r2SCAN+rVV10 predicts that polar orthorhombic (Pca21) HfO2 with Er on 6.25% of the cation sites and compensating vacancies on 1.56% of the O sites ((001) film at +2% biaxial strain, one quasi-random Hf30Er2O63 cell) has a mean anion polar displacement (fluorite reference) of 0.253 Å.